Simulation summary

Q: What does PBEsol give for the Mn$_{\mathrm{Fe}}$ defect in hexagonal Co5 Fe1 (P$\bar{6}$2m, #189) (1-in-6 replacement) (remark: doubtful)?
A: The substitution energy is -0.23 eV.

Task: estimate the optB88-vdW result for Ge substituting for Al in Pd3Al (I4/mcm) (1 in 8) (remark: doubtful: it includes the strain energy of another functional's geometry).
Answer: substitution energy 0.97 eV